First-principles data

Within the Bethe-Salpeter equation for an X-ray absorption spectrum (on r2SCAN's bands), (NO₂)SbF₆ [Cmmm] is found to have a cross-section at the first peak of the O K edge by the Bethe-Salpeter equation of 7.69 Mb. (OF₂)(PF₅) [Pmn2₁] was studied in the Bethe-Salpeter equation for an X-ray absorption spectrum (on r2SCAN's bands), where its cross-section at the first peak of the O K edge by the Bethe-Salpeter equation equals 10.14 Mb. Ga₂OSe₂ [Cmc2₁] was studied in the Bethe-Salpeter equation for an X-ray absorption spectrum (on r2SCAN's bands), where its cross-section at the first peak of the O K edge by the Bethe-Salpeter equation equals 2.10 Mb. Within the Bethe-Salpeter equation for an X-ray absorption spectrum (on r2SCAN's bands), Ag2NOF7 [P1] is found to have a cross-section at the first peak of the O K edge by the Bethe-Salpeter equation of 8.83 Mb. MgAlNOF6 [Ima2] was studied in the Bethe-Salpeter equation for an X-ray absorption spectrum (on r2SCAN's bands), where its cross-section at the first peak of the O K edge by the Bethe-Salpeter equation equals 6.46 Mb. (NO)(BF4) [Pnma] was studied in the Bethe-Salpeter equation for an X-ray absorption spectrum (on r2SCAN's bands), where its cross-section at the first peak of the O K edge by the Bethe-Salpeter equation equals 10.05 Mb. Within the Bethe-Salpeter equation for an X-ray absorption spectrum (on r2SCAN's bands), (NO)(PF₆) [P1] is found to have a cross-section at the first peak of the O K edge by the Bethe-Salpeter equation of 9.92 Mb. Ca₂(O₂)Cl₂ [P-3m1] was studied in the Bethe-Salpeter equation for an X-ray absorption spectrum (on r2SCAN's bands), where its cross-section at the first peak of the O K edge by the Bethe-Salpeter equation equals 5.29 Mb. Ca₂(O₂)F₂ [P-3m1] was studied in the Bethe-Salpeter equation for an X-ray absorption spectrum (on r2SCAN's bands), where its cross-section at the first peak of the O K edge by the Bethe-Salpeter equation equals 5.15 Mb.